Within TASK, H interstitial (H_i) near the interface, o-HfO<sub>2</sub>(100) on a-SiO<sub>2</sub> (4.0 Å deep on the o-HfO<sub>2</sub> side of interface 2, +1 charge state bonded to 1 O, -2 charge state bonded to 3 Hf) (remark: one site in one model; the same calculation in HSE06 missed its lab check) is found to have a transition level above valence band of orthorhombic HfO2 (+1/-1) of 3.30 eV.